Simulation summary

compound, space group, case, theory, elastic strain energy [meV per atom], τ_shear [GPa]
HfZr3S3Se5, Cm, +4.5% shear deformation between [010] and [100], r²SCAN+D3(BJ), 1.773, 0.512